Na<sub>2</sub>ZnHfSeS<sub>3</sub> in Cm; DFT-r2SCAN (remark: without LO-TO splitting); maximum zone-center phonon frequency (no LO-TO splitting): 362 cm-1
K2Li2TiSe4 in C222, +0.75% shear strain between [100] and [001]; DFT-PBEsol (remark: without LO-TO splitting); maximum zone-center phonon frequency (no LO-TO splitting): 448 cm-1
inverse Heusler Fe2CoSi in F-43m, +0.75% biaxial strain in the (001) plane; HISS (remark: doubtful: the run may have ended in a false, metastable or unconverged electronic or spin state; without LO-TO splitting); maximum zone-center phonon frequency (no LO-TO splitting): 308 cm-1
Ga<sub>4</sub>AlP<sub>3</sub>As<sub>2</sub> in R3m; DFT-PBEsol (remark: without LO-TO splitting); maximum zone-center phonon frequency (no LO-TO splitting): 422 cm-1
Pd<sub>2</sub>PtIn<sub>3</sub> in P-3m1; HSE12s (remark: without LO-TO splitting); maximum zone-center phonon frequency (no LO-TO splitting): 156 cm-1
LiAgO<sub>2</sub> in C2/c; DFT-r2SCAN (remark: without LO-TO splitting); maximum zone-center phonon frequency (no LO-TO splitting): 587 cm-1
Al<sub>2</sub>B<sub>6</sub>N<sub>5</sub>P<sub>3</sub> in P3m1; PET-OMAD-S (machine-learned potential) (remark: without LO-TO splitting); maximum zone-center phonon frequency (no LO-TO splitting): 1061 cm-1
HfMo2N in P4/nmm; DFT-PBEsol (remark: without LO-TO splitting); maximum zone-center phonon frequency (no LO-TO splitting): 575 cm-1
TiTaNi2Si2 in Amm2; DFT-r2SCAN (remark: without LO-TO splitting); maximum zone-center phonon frequency (no LO-TO splitting): 422 cm-1
SrCuGe in P6<sub>3</sub>/mmc; DFT-HSE06 (remark: without LO-TO splitting); maximum zone-center phonon frequency (no LO-TO splitting): 213 cm-1
LuGeTe<sub>3</sub> in P-31m; rVV10 (remark: without LO-TO splitting); maximum zone-center phonon frequency (no LO-TO splitting): 268 cm-1
BeGeSb<sub>2</sub> in I-42d; DFT-PBEsol (remark: without LO-TO splitting); maximum zone-center phonon frequency (no LO-TO splitting): 504 cm-1